DFT results

## Ge substituting for Rh at the Σ3 (111)[1-10] symmetric tilt grain boundary in RhAl with the CsCl structure, substitutional at the most compressed Rh site, one solute per 0.61 nm²
DFT-r2SCAN results
remark: not checked against measurements; the solute relaxes over 1 Å off that site
energy change on moving the solute from a substitutional site in bulk RhAl to the segregation site: -2.00 eV